First-principles data

Crystal; Symmetry; System; Theory; Remark; Result
ZrTaCu₂; Pmma, orthorhombic; -; PBE+SOC; -; density of states at the Fermi level 1.016 states/eV per atom
InSe; P6₃/mmc, hexagonal; -; DFT (LDA); -; "density of states at the Fermi level 0.296 states/eV per atom; ⟨v_F⟩ 8.156 10⁵ m/s"
Ni2GeSi; Pmc21; +3% biaxial strain in the (001) plane; optB86b-vdW; -; density of states at the Fermi level 0.325 states/eV per atom
SnMoSe₄; P-6m2, hexagonal; at 6 GPa; DFT (LDA); -; density of states at the Fermi level 0.339 states/eV per atom
NbZrCN; P4/mmm; -0.5% uniaxial strain along [100]; DFT (LDA); -; "density of states at the Fermi level 0.346 states/eV per atom; ⟨v_F⟩ 7.975 10⁵ m/s; ΔE vs. the undeformed cell 0.400 meV/atom; σ (uniaxial, tension positive) -2.225 GPa"
Heusler MgNi₂In; -; (001) in-plane biaxial strain of +1.5%; DFT (PBEsol); -; "density of states at the Fermi level 0.611 states/eV per atom; ⟨v_F⟩ 5.707 10⁵ m/s"
ZrPbS; P4/nmm, tetragonal; at 1.5 GPa; DFT (PBEsol); doubtful; density of states at the Fermi level 0.369 states/eV per atom
TiBiRu2O6; R3; -; DFT (PBEsol); -; density of states at the Fermi level 1.077 states/eV per atom
TiS₂; P6₃/mmc, hexagonal; at 4 GPa; DFT (LDA); -; density of states at the Fermi level 0.315 states/eV per atom
ordered In₀.₆₂₅Ga₀.₃₇₅; C2/m, monoclinic; -; DFT (PBE); -; density of states at the Fermi level 0.417 states/eV per atom
CaCoO₂; P4/mmm, tetragonal; uniaxial strain ∥ [100]: -0.8%; BLYP+U; -; "density of states at the Fermi level 0.291 states/eV per atom; ⟨v_F⟩ 4.090 10⁵ m/s; spin polarization around the Fermi energy -64.46 %; highest spin magnetic moment among all atomic sites 2.381 μ_B"
CaCu₅; F-43m, cubic; -; PBE+D4; doubtful; density of states at the Fermi level 0.575 states/eV per atom